DFT results

Compound  Symmetry  System  Functional  Remark  Result  measured
Al4Te4BrClI2  P1  -  r2SCAN+rVV10  doubtful: it includes the strain energy of another functional's geometry  formation enthalpy -0.88 eV/atom  -
Au8Ir(110) surface  I4/mmm  12.2 Å slab  BEEF-vdW  doubtful: it includes the strain energy of another functional's geometry  γ_surf 0.87 J/m²  -
In4CuPt2  R-3m  -  DFT-PBEsol  -  density of states within about 0.4 eV of the Fermi energy 0.438 states/eV per atom  -
Ag6NbSbSe6Te2  R3m  -  SCAN  doubtful: it includes the strain energy of another functional's geometry  formation enthalpy -0.16 eV/atom  -
Zr2Co2Sn  Cmmm  -  PET-OMat-S (machine-learned potential)  -  frequency of the lowest Γ-point optical mode (negative values denote imaginary frequencies) 95.35 cm⁻¹  -
TiHfN(11-20) surface  P3m1  12.4 Å slab  r2SCAN+SOC  -  workfunction 3.16 eV  -
Rh2P2SeS  P21  -  AM05  doubtful  harmonic average of the effective mass of holes over crystal directions 0.380 m_e  -
BiSnCuCo  P3m1  -  DFT-PBEsol  -  V/N 18.3 Å³ per atom  -
C40 tantalum disilicide(11-20) surface  P6422  7.9 Å slab  PET-MAD-S 1.6 (machine-learned potential)  -  γ_surf 2.31 J/m²  -
thortveitite (scandium disilicate)  -  Sc-site Zn, 1 out of 6  DFT-PBEsol  -  net spin magnetic moment per cell 0.999 μB; maximum site-projected spin moment 0.117 μB  -
Ta3NbB4  Pm-3m  -  LAK  -  density of states within about 0.4 eV of the Fermi energy 0.179 states/eV per atom  -
WTi3Si8  C222  -  DFT (LDA)  -  density of states within about 0.4 eV of the Fermi energy 0.344 states/eV per atom  -
Ag2S (silver sulphide)  P212121  -  r2SCAN+D4  doubtful: it includes the strain energy of another functional's geometry  formation enthalpy -0.15 eV/atom  Ag2S (α): formation enthalpy = -32.6 kJ/mol (298.15 K)
pyrite-type SnO2  Pa-3  As substituting for O, 1 in 16  DFT-PBEsol  -  substitutional energy 6.18 eV  -
AlZn2Y3Mg3(10-10) surface  P-62m  19.7 Å slab  DFT-PBEsol  -  workfunction 3.22 eV  -
ScIrAu2  P4/mmm  neutral Ir-on-Au antisite, 32-atom cell  hybrid DFT (HSE06)  -  density of states within about 0.4 eV of the Fermi energy 0.206 states/eV per atom  -